SbSe2 in C2/m, start: r²SCAN, carriers: holes by G0W0 from r²SCAN → hole mass by G0W0, in the lightest direction 0.20 mₑ, hole mass by G0W0, in the heaviest direction 3.76 mₑ, assured density-of-states mass of the holes by G0W0 0.82 mₑ, complexity factor of the holes by G0W0 3.8, assured complexity factor of the holes by G0W0 3.8